With EAM (force field), we obtain for hexagonal CoAg (P63/mmc) a volume of 14.3 A^3/atom.
Calculations on a neutral vacancy on the oxygen sublattice (V_O) (next to 1 Ga) in rhombohedral InGaCuO4 (R3m) (28-atom host supercell, chemical potentials taken from the elemental phases) with PBE yield an energy of formation of 3.03 eV.
Calculations on Cu substituting for Co in fluorite-type CoSi2 (Fm-3m) (1 in 8) with LDA yield a D(E) averaged from about 0.4 eV below to about 0.4 eV above EF of 0.260 states/eV per atom.
Calculations on orthorhombic Hf3ZrO8 (Amm2) with HSE06@PBE yield a calculated largest energy gap near the Fermi level of 6.394 eV and a calculated E_gap (HOMO-LUMO) of 6.394 eV.